HISS predicts that a neutral missing aluminum atom in Al12Ru (Im-3) (26 atoms per supercell) has an average DOS within approximately ±0.4 eV of the Fermi level of 0.230 states/eV per atom. WC predicts that gold at the aluminum position (next to 6 Al and 8 Ru) in Al3Ru2 (I4/mmm) (1 out of 15) has an average DOS within approximately ±0.4 eV of the Fermi level of 0.305 states/eV per atom. HSE06 gives aluminum at the germanium position in Co3Mn2Ge (P-3m1) (1 out of 6) an average DOS within approximately ±0.4 eV of the Fermi level of 0.420 states/eV per atom, a spin polarisation of the electronic states near the Fermi level of -25.36 %, a total spin magnetic moment of the cell of 63.88 Bohr magnetons and a highest spin magnetic moment among all atomic sites of 3.551 Bohr magnetons. r2SCAN predicts that Cr15Sb (I41/amd) (far pair) has an average DOS within approximately ±0.4 eV of the Fermi level of 0.833 states/eV per atom. PBEsol gives a neutral missing tantalum atom (next to 4 Mo and 10 Ta) in MoTa3 (P4/nmm) (32 atoms per supercell) an average DOS within approximately ±0.4 eV of the Fermi level of 1.092 states/eV per atom. HSE06+D3(BJ) gives S substituting for Se (next to 2 Ir and 1 Ni) in IrNiSe4 (C2/m) (1 in 24) an average DOS within approximately ±0.4 eV of the Fermi level of 0.258 states/eV per atom. PBEsol gives arsenic at the germanium position in Ga3PtMg3Ge2 (P-62m) (with 8.33% arsenic) (remark: doubtful) an average DOS within approximately ±0.4 eV of the Fermi level of 0.228 states/eV per atom. r²SCAN+SOC gives a neutral missing silicon atom (next to 4 Ge, 1 Mo, 1 Si and 4 W) in ordered W0.5Mo0.5Ge0.5Si1.5 (P4/mmm) (48 atoms per supercell) an average DOS within approximately ±0.4 eV of the Fermi level of 0.253 states/eV per atom. WC gives Au16Fe2Ti9 (C2/m) (far configuration) an average DOS within approximately ±0.4 eV of the Fermi level of 0.483 states/eV per atom. HSEsol gives neutral tellurium on the titanium site (site 1 of 2) in Ti3NTe (Cmcm) (30 atoms per supercell) an average DOS within approximately ±0.4 eV of the Fermi level of 0.472 states/eV per atom. HSE06 gives a neutral missing vanadium atom in AlV3Zr2 (R-3m) (24 atoms per supercell) an average DOS within approximately ±0.4 eV of the Fermi level of 0.938 states/eV per atom. r²SCAN+rVV10 gives neutral sulfur on the tellurium site (site 1 of 2) in Sn4AsTe2S (P2/m) (32 atoms per supercell) an average DOS within approximately ±0.4 eV of the Fermi level of 0.346 states/eV per atom. HSE06+D3(BJ) predicts that Br substituting for Te (site 2 of 2) in Pt3Se4Te2 (R3) (1 in 8) has an average DOS within approximately ±0.4 eV of the Fermi level of 0.237 states/eV per atom. PBEsol gives GaMgSrGe2 (I-4m2) an average DOS within approximately ±0.4 eV of the Fermi level of 0.338 states/eV per atom. r2SCAN gives a neutral missing niobium atom (site 2 of 5) in ordered Ta0.375Nb0.625P (Cm) (32 atoms per supercell) an average DOS within approximately ±0.4 eV of the Fermi level of 0.361 states/eV per atom. LDA gives a neutral missing barium atom in trigonal BaSi2 (P-3m1) (27 atoms per supercell) an average DOS within approximately ±0.4 eV of the Fermi level of 0.402 states/eV per atom.